Within rev-vdW-DF2, AlCl(ads) on Cu(111) (lateral cell area: 0.9 nm²) (remark: lies above a mixture of thinner and denser layers in rev-vdW-DF2) is found to have a work function (3.3 per nm²) of 4.44 eV, a mean Bader charge per adsorbate (3.3 per nm²) of 0.71 e, a work function (4.4 per nm²) of 4.75 eV, a mean Bader charge per adsorbate (4.4 per nm²) of 0.74 e, a work function (7.8 per nm²) of 4.87 eV and a mean Bader charge per adsorbate (7.8 per nm²) of 0.58 e.

A full inhibitor layer of imidazole (bound by imidazole → C3H3N2* + ½ H2) on Mo (110), bare (1.54 nm² surface unit cell, packing density 5.9 molecules/nm²) was studied in r2SCAN+rVV10, where its work function equals 1.49 eV.

Within r2SCAN+rVV10, a full inhibitor layer of hexafluoroacetylacetone (enol) (bound by Hhfac → C5HO2F6* + ½ H2) on bare Ru(0001) (1.57 nm² cell, 2.5 molecules per nm²) is found to have a work function of 5.46 eV.